DFT results

Task: estimate the optB88-vdW//r2SCAN+rVV10 result for the reaction O-H* + Hf(NMe2)4 → O-Hf(NMe2)3* + HNMe2 (Hf(NMe2)4 = tetrakis(dimethylamido)hafnium) at a full inhibitor layer of butyltrihydroxysilane (bound by Si(nBu)(OH)3 + H* → SiC4H11O2* + H2O; 2.8 per nm²) on amorphous SiO2 with 4.1 OH per nm² (1.45 nm² cell) (remark: not checked against measurements; an unconfirmed saddle; one patch of a glass that a learned potential made; the slab has a lower form).
Answer: transition-state energy relative to the separated reactants -0.70 eV and activation barrier from the adsorbed state 0.95 eV

Q: What does rev-vdW-DF2//r2SCAN+rVV10 give for the reaction HfCl4 → HfCl3* + Cl* at a full inhibitor layer of butylphosphonic acid (bound by BuPO3H2 → PC4H10O3* + ½ H2; 5.4 per nm²) on W(110) (clean surface) (1.48 nm² periodic slab model) (remark: not checked against measurements; the inhibitors move aside, over an unknown barrier; the top may be a constrained point on the way into the layer)?
A: The transition-state energy relative to the separated reactants is 1.59 eV and the transition-state destabilization by the inhibitor (positive if raised), inhibited minus uninhibited surface at their respective best sites is 4.21 eV.

Q: What does r2SCAN+rVV10 give for the reaction N-H* + HfCl4 → N-HfCl3* + HCl at a full inhibitor layer of 2,2,6,6-tetramethyl-3,5-heptanedione (enol) (bound by Hthd + NH2* → C11H19O2* + NH3; 1.7 per nm²) on amorphous Si3N4 with 4.3 NH2 and 4.3 NH per nm² (1.16 nm² cell) (remark: not checked against measurements; a higher saddle may lie on the way; its edge-sharing tetrahedra may be unusually reactive; one patch of a glass that a learned potential made; the slab has a lower form)?
A: The transition-state energy relative to the separated reactants is 2.25 eV, the activation barrier from the adsorbed state is 2.67 eV and the transition-state destabilization by the inhibitor (positive if raised), inhibited minus uninhibited surface at their respective best sites is 3.54 eV.

Task: estimate the optB88-vdW//r2SCAN+rVV10 result for the reaction Hf(NMe2)4 → C8H23HfN4* + H* (by C-H scission; Hf(NMe2)4 = tetrakis(dimethylamido)hafnium) at a full inhibitor layer of 3-hexyne (bound by hexyne → C6H9* + ½ H2; 3.2 per nm²) on Ru(0001) (clean surface) (1.57 nm² periodic slab model) (remark: not checked against measurements).
Answer: transition-state energy relative to the separated reactants 0.97 eV, activation barrier from the adsorbed state 2.04 eV and transition-state destabilization by the inhibitor (positive if raised), inhibited minus uninhibited surface at their respective best sites 3.70 eV